{"compound": "BeMg3S4", "space_group": "Cm", "method": "SevenNet-l3i5 (machine-learned potential)", "Hill-averaged shear modulus GH [GPa]": 24.24, "E_Hill [GPa]": 64.42, "highest zone-center phonon frequency of the computed cell [cm-1]": 551.0, "Poisson's ratio (Voigt–Reuss–Hill average)": 0.329, "longitudinal wave velocity of the polycrystalline aggregate [km s⁻¹]": 6.730, "transverse sound velocity vt of the polycrystalline aggregate [km s⁻¹]": 3.400}
{"compound": "VCo3Te4", "space_group": "P-43m", "method": "PBEsol", "remark": "without LO-TO splitting", "top zone-centre optical mode [cm-1]": 290}
{"compound": "MgScCu", "space_group": "P-62m", "system": "using the MgScRh cell parameters", "method": "r2SCAN", "phonon-induced electrical resistivity parallel to the basal plane at 300 K [μΩ cm]": 47.16, "c-axis electron-phonon resistivity at 300 K [μΩ cm]": 24.51, "electron-phonon coupling constant λ": 0.484, "300 K electron mean free path [nm]": 3.677}
{"compound": "nickel germanide (NiGe)", "space_group": "I41/amd", "method": "HSE06", "average DOS within approximately ±0.2 eV of the Fermi level [states/eV per atom]": 0.473, "mean Fermi velocity ⟨vF⟩ [10⁵ m/s]": 5.819}
{"compound": "BaFeO3", "space_group": "Pm-3m", "system": "ε_biax = -0.75% in the (001) plane", "method": "LDA+U", "theoretical electronic band gap [eV]": 0.00}
{"compound": "AuPdSb", "space_group": "F-43m", "method": "r2SCAN", "atomic volume [Å³ per atom]": 21.3}
{"compound": "ordered InSe0.75S0.25", "space_group": "R3m", "system": "under uniaxial strain of -1% in the [11-20] direction", "method": "rVV10", "lowest zone-center optical phonon frequency (negative if imaginary) [cm-1]": 19.07}
{"compound": "ordered Mg0.25Zn0.75Se0.75Te0.25", "space_group": "P3m1", "method": "r2SCAN", "lowest zone-center optical phonon frequency (negative if imaginary) [cm-1]": 40.10, "directionally averaged lattice thermal conductivity κL at 300 K [W/m·K]": 10.20, "in-plane (⊥ c) lattice thermal conductivity at 300 K [W/m·K]": 11.50, "κL along the c axis at 300 K [W/m·K]": 7.588, "average lattice thermal conductivity of the isotopically pure crystal at 300 K [W/m·K]": 10.72}
{"compound": "Ta2V2CN3", "space_group": "P3m1", "method": "r2SCAN", "heat of formation [eV/atom]": -1.02}
{"compound": "Ba5Sb2OTe", "space_group": "P4/mmm", "method": "LDA", "atomic volume [Å³ per atom]": 36.0}
{"compound": "BaNi2P2", "space_group": "I4/mmm", "method": "PBEsol+DMFT", "highest long-lived on-site d-electron moment in the paramagnetic (PM) phase [Bohr magnetons]": 0.058, "largest equal-time local magnetic moment of any d shell [Bohr magnetons]": 1.010, "QP mass enhancement": 1.182}
{"compound": "Ru3Ni2Al5", "space_group": "P4/mmm", "method": "PBEsol", "remark": "without LO-TO splitting", "top zone-centre optical mode [cm-1]": 373}